Calculated properties

SevenNet-0 (machine-learned potential) gives ordered In₀.₇₅Ga₀.₂₅Sb₀.₂₅As₀.₇₅ (Amm2, no. 38) (+2.4% biaxial strain in the (100) plane) a strain energy of 7.423 meV atom⁻¹ and an average of the two in-plane principal stresses (tension taken as positive) of 1.639 GPa. vdW-DF3-opt1 predicts that Cu₂ScAlSe₄ (I-42m, no. 121) (+0.5% biaxial strain in the (001) plane) has a strain energy of 0.181 meV atom⁻¹ and an average of the two in-plane principal stresses (tension taken as positive) of 0.328 GPa. PET-MAD-S 1.6 (machine-learned potential) predicts that ordered Al₀.₇₅In₀.₂₅Se (Pm-3m, no. 221) (-0.8% uniaxial strain along [110]) has a strain energy of 0.355 meV atom⁻¹ and a σ_uniaxial (tensile > 0) of -0.606 GPa. MACE-MPA-0 (machine-learned potential) predicts that SnGe₆C (P3m1, no. 156) (+1.5% uniaxial strain along [0001]) has a strain energy of 1.369 meV atom⁻¹ and a σ_uniaxial (tensile > 0) of 1.339 GPa. PBEsol predicts that ordered Mg₀.₅Cd₀.₅O (R-3m, no. 166) (+2% biaxial strain in the (0001) plane) has a strain energy of 6.937 meV atom⁻¹ and an average of the two in-plane principal stresses (tension taken as positive) of 5.019 GPa. rVV10 predicts that C (R-3m, no. 166) (+2.4% uniaxial strain along [0001]) has a strain energy of 0.350 meV atom⁻¹ and a σ_uniaxial (tensile > 0) of 1.017 GPa. HSE06 predicts that In4BSb5 (Imm2) (-0.5% biaxial strain in the (001) plane) has a strain energy of 0.379 meV atom⁻¹ and an average of the two in-plane principal stresses (tension taken as positive) of -0.395 GPa. LDA gives HgBe₃S₂Se₂ (Pmm2, no. 25) (+1.6% biaxial strain in the (001) plane, other dimensions held) a strain energy of 4.672 meV atom⁻¹ and an average of the two in-plane principal stresses (tension taken as positive) of 2.674 GPa. PBEsol gives MgHgSn2As3P (P1) (+1.5% biaxial strain in the (001) plane) a strain energy of 2.394 meV atom⁻¹ and an average of the two in-plane principal stresses (tension taken as positive) of 0.940 GPa. PET-OMat-S (machine-learned potential) gives anticotunnite Li₂S (-1.5% biaxial strain in the (100) plane, other dimensions held) a strain energy of 2.126 meV atom⁻¹ and an average of the two in-plane principal stresses (tension taken as positive) of -1.638 GPa. r²SCAN predicts that Ba₂WO₅ (Pnma, no. 62) (+2% uniaxial strain along [001]) has a strain energy of 2.349 meV atom⁻¹ and a σ_uniaxial (tensile > 0) of 2.405 GPa. r2SCAN+rVV10 predicts that ordered In₀.₅Ga₀.₅P₀.₂₅Sb₀.₇₅ (P3m1, no. 156) (-1.6% uniaxial strain along [0001]) has a strain energy of 2.509 meV atom⁻¹ and a σ_uniaxial (tensile > 0) of -1.717 GPa. SevenNet-0 (machine-learned potential) gives CdSn₂As₂ (R-3m, no. 166) (+4.5% shear strain between [11-20] and [1-100]) a strain energy of 2.414 meV atom⁻¹ and a shearing stress of 0.726 GPa. PBEsol predicts that CdCN2 (R-3m) (+1% biaxial strain in the (0001) plane, other dimensions held) has a strain energy of 1.431 meV atom⁻¹ and an average of the two in-plane principal stresses (tension taken as positive) of 1.722 GPa. PET-MAD-S 1.6 (machine-learned potential) gives Ti3Ru (Immm) (+2% biaxial strain in the (001) plane, other dimensions held) a strain energy of 13.50 meV atom⁻¹ and an average of the two in-plane principal stresses (tension taken as positive) of 6.823 GPa. PBEsol predicts that Al₃AsSb₂ (P3m1, no. 156) (-1.6% biaxial strain in the (0001) plane) has a strain energy of 5.597 meV atom⁻¹ and an average of the two in-plane principal stresses (tension taken as positive) of -2.075 GPa. optPBE-vdW predicts that beta-HgS (+1% uniaxial strain along [001]) has a strain energy of 0.145 meV atom⁻¹ and a σ_uniaxial (tensile > 0) of 0.181 GPa. r²SCAN predicts that ThNF (R-3m, no. 166) (+2.25% biaxial strain in the (0001) plane) has a strain energy of 13.01 meV atom⁻¹ and an average of the two in-plane principal stresses (tension taken as positive) of 5.664 GPa. r²SCAN gives rock-salt InN (Fm-3m) (-1% uniaxial strain along [111]) a strain energy of 1.287 meV atom⁻¹ and a σ_uniaxial (tensile > 0) of -3.266 GPa. SOGGA predicts that PoO2 (Fm-3m) (+1% biaxial strain in the (001) plane) has a strain energy of 2.887 meV atom⁻¹ and an average of the two in-plane principal stresses (tension taken as positive) of 3.754 GPa. r2SCAN+D3(BJ) predicts that Sb₄O₂S₂TeSe (Cm, no. 8) (-2% uniaxial strain along [010]) has a strain energy of 2.883 meV atom⁻¹ and a σ_uniaxial (tensile > 0) of -1.901 GPa. BEEF-vdW gives HfS (I4₁md, no. 109) (-2% biaxial strain in the (001) plane) a strain energy of 13.89 meV atom⁻¹ and an average of the two in-plane principal stresses (tension taken as positive) of -6.503 GPa. GAM predicts that Ta₂O₅ (Pmmn, no. 59) (+3% uniaxial strain along [010], other dimensions held) has a strain energy of 10.13 meV atom⁻¹ and a σ_uniaxial (tensile > 0) of 7.741 GPa. LDA gives CsRbHCl (R3m, no. 160) (+0.8% biaxial strain in the (0001) plane) a strain energy of 0.292 meV atom⁻¹ and an average of the two in-plane principal stresses (tension taken as positive) of 0.176 GPa. LDA gives ReO3-type WO₃ (+2.25% shear strain between [001] and [110]) a strain energy of 1.476 meV atom⁻¹ and a shearing stress of 1.547 GPa. PET-OMat-S (machine-learned potential) gives Sn5S2Se2Te (R3m) (+1.2% biaxial strain in the (10-10) plane) a strain energy of 1.009 meV atom⁻¹ and an average of the two in-plane principal stresses (tension taken as positive) of 0.505 GPa. PBEsol gives Na₃In₂GaO₆ (P-31m, no. 162) (+2% uniaxial strain along [0001]) a strain energy of 3.073 meV atom⁻¹ and a σ_uniaxial (tensile > 0) of 4.040 GPa. EAM (force field) predicts that TaNi₅ (P-62m, no. 189) (-4.5% uniaxial strain along [0001], other dimensions held) has a strain energy of 21.03 meV atom⁻¹ and a σ_uniaxial (tensile > 0) of -12.82 GPa. PBEsol predicts that Cs₅F₄Cl (C2/m, no. 12) (+2.25% shear strain between [100] and [010]) has a strain energy of 0.615 meV atom⁻¹ and a shearing stress of 0.301 GPa. LDA gives AlN (Fm-3m, no. 225) (+2.4% shear strain between [110] and [001]) a strain energy of 4.690 meV atom⁻¹ and a shearing stress of 7.725 GPa. SG4 gives K₂HgSnSe₄ (I-42m, no. 121) (+3% biaxial strain in the (001) plane, other dimensions held) a strain energy of 6.550 meV atom⁻¹ and an average of the two in-plane principal stresses (tension taken as positive) of 1.206 GPa. PBEsol predicts that wurtzite ZnTe (P63mc) (+1.12% shear strain between [0001] and [1-100]) has a strain energy of 0.210 meV atom⁻¹ and a shearing stress of 0.216 GPa.